Q: What does r²SCAN give for tetragonal VNb2O6 (space group P42/mnm, #136)?
A: The nearest-neighbour Nb–O distance is 1.98 angstrom and the nearest-neighbour V–O distance is 2.07 angstrom.

Task: estimate the r²SCAN result for the (12-2) surface of K6Pb2O5 (space group P-1) (ending in O over K6Pb2O4).
Answer: outward relaxation of surface O atoms relative to the slab center -0.29 angstrom

Task: estimate the r2SCAN+rVV10 with HSE06 band edges result for an aluminum vacancy defect (Vac_Al) in orthorhombic AlYSr2Te5 (space group Cmc21, #36).
Answer: zero-phonon line (ZPL) for hole capture at q = 0 0.89 eV and Franck–Condon shift for hole capture at charge 0 0.69 eV

Task: estimate the HSE result for the (112) surface of PbZr3O8 (space group I-42m) (ending in 2 O over 2 O and PbZr3, from the bulk band edges).
Answer: ionisation energy 7.93 eV

Q: What does HSE give for a palladium substitutional on titanium (Pd_Ti) in rutile TiO2 (remark: further charges may be stable)?
A: The (0/−) charge transition level above the VBM is 1.92 eV, the (0/−) charge transition level below the CBM is 1.49 eV, the (−/2−) charge transition level above the VBM is 2.13 eV, the (−/2−) charge transition level below the CBM is 1.27 eV, the (2−/3−) charge transition level above the VBM is 3.19 eV and the (2−/3−) charge transition level below the CBM is 0.21 eV.

Task: estimate the HSE result for a random alloy of GaN0.969P0.031 (space group F-43m).
Answer: calculated VBM–CBM gap 2.76 eV

Q: What does r²SCAN give for a neutral zirconium vacancy defect (Vac_Zr) in tetragonal Co4Zr4Si7 (space group I4/mmm, #139) (Wyckoff 8i, x = 0.2, y = 0, z = 0, zirconium-rich growth)?
A: The ΔEf is 3.72 eV.

Task: estimate the HSE result for the (001) surface of ZnAl2SeS3 (space group P1) (ending in half a plane of Al over Se, from the bulk band edges).
Answer: electron affinity (EA) 3.37 eV